## rhombohedral WCo₃ (R3̄m)
N12 results
remark: doubtful: it includes the strain energy of another functional's geometry
ΔE_f: -0.12 eV/atom

## orthorhombic Cu2GeSe3 (Imm2)
LDA results
remark: doubtful: it includes the strain energy of another functional's geometry
ΔE_f: -0.22 eV/atom
lab value: formation enthalpy -174.5 kJ/mol (298 K, EMF)

## SrZnGe2O6 (R-3)
r²SCAN results
ΔE_f: -2.08 eV/atom

## orthorhombic Al₂AsSb (Aem2)
MACE-MPA-0 (machine-learned potential) results
ΔE_f: -0.30 eV/atom

## Y4AsP2Sb (Imma), Imma order with 46% unlike pairs
PBEsol results
ΔE_f: -1.50 eV/atom

## orthorhombic Cr₂Te (Cmcm)
PET-OMat-S (machine-learned potential) results
remark: doubtful: it relaxed to a cell whose proportions differ from the given one's by over 8%
ΔE_f: 0.28 eV/atom

## CsErTe2 (R-3m)
MACE-MPA-0 (machine-learned potential) results
ΔE_f: -1.40 eV/atom

## Ta3Mn7FeAl (P3m1)
AM05 results
remark: doubtful: it includes the strain energy of another functional's geometry
ΔE_f: -0.25 eV/atom